Q: What does rev-vdW-DF2//r²SCAN+rVV10 give for the removal of one surface atom as Cu(g) on initially bare Cu(100), after adsorbing 3.9 Cl per nm² (1.01 nm² cell) (remark: not checked against measurements; an upper bound)?
A: The energy cost of removal at the easiest site found, with any ligands abstracted from the surface is 3.88 eV.

Q: What does HSE06//r²SCAN+rVV10 give for the removal of one surface atom as SiBr4(g) on initially bare Si(100), with buckled dimers (p(2×2)), after adsorbing 10.2 Br per nm² (1.18 nm² cell) (remark: not checked against measurements; a rebuilt layer, which a real surface needn't reach; an upper bound)?
A: The energy cost of removal at the easiest site found, with any ligands abstracted from the surface is 0.42 eV.

Task: estimate the RPBE//r²SCAN+rVV10 result for the removal of one surface atom as Al(g) on initially bare Al(110), after adsorbing 1.1 N per nm² (0.90 nm² cell) (remark: not checked against measurements; an upper bound).
Answer: energy cost of removal at the easiest site found, with any ligands abstracted from the surface 3.15 eV

Q: What does RPBE//r²SCAN+rVV10 give for the removal of one surface atom as HfCl4(g) on monoclinic HfO2(-111) bearing 2.3 terminal and 2.3 bridging OH groups per nm², after uptake of 3.1 HCl per nm² (surface unit cell of 1.31 nm²) (remark: not checked against measurements; a rebuilt layer, which a real surface needn't reach; an upper bound)?
A: The energy cost of removal at the easiest site found, with any ligands abstracted from the surface is 5.13 eV.

Task: estimate the rev-vdW-DF2//r²SCAN+rVV10 result for the removal of one surface atom as SiF4(g) on Si0.5Ge0.5(100)-(2×1), with one Cl on each dimer atom, after replacing 6.5 Cl per nm² by F (surface unit cell of 1.23 nm²) (remark: not checked against measurements; a rebuilt layer, which a real surface needn't reach; an upper bound; one random arrangement of the alloy).
Answer: energy cost of removal at the easiest site found, with any ligands abstracted from the surface 1.84 eV